Q: What does transition-state theory on HSE06-D3(BJ)//r²SCAN+rVV10 give for (cyclopentadienyl)trimethoxohafnium adsorbed on a full inhibitor layer of acetic acid (bound by AcOH + OH* → C2H3O2* + H2O; 3.4 per nm²), less one molecule per cell, on amorphous SiO<sub>2</sub> surface with an OH density of 4.1 nm⁻² (1.45 nm² cell, gas at 10 Pa) (remark: not checked against measurements; one patch of a glass that a learned potential made; the slab has a lower form; with estimated vibrations)?
A: The log10 of the equilibrium fractional coverage of the molecular (non-dissociated) precursor state at 250 °C, ignoring its reactions is -8.2.